Computed values

Crystal  Space group  System  Functional  Result
wurtzite ZnO  P63mc  Mo on Zn's site, charge +3, spin 1/2, about Cs symmetry, nucleus: Zn with 4 O at 1.90 to 2.20 Å, 3.12 Å from the atom with the most spin, mean of 2 alike  hybrid DFT (HSE06)  zinc-67 nuclear quadrupole coupling constant (NQCC) 40.8 MHz; η_EFG 0.28; N↑ − N↓ in the atom's Voronoi cell 0.006 electrons; N_s↑ − N_s↓ in the atom's PAW sphere 0.004 electrons; PAW-sphere p spin population of the atom 0.002 electrons; N_d↑ − N_d↓ in the atom's PAW sphere 0.001 electrons
wurtzite GaN  -  Zn replacing Ga adjacent to Fe replacing Ga, charge 0, spin 2, about C1 symmetry, nucleus: Zn with 4 N at 1.99 to 2.13 Å, part of the defect, 3.19 Å from the atom with the most spin  r2SCAN on HSE06 geometries  zinc-67 nuclear quadrupole coupling constant (NQCC) 23.9 MHz; N↑ − N↓ in the atom's Voronoi cell -0.007 electrons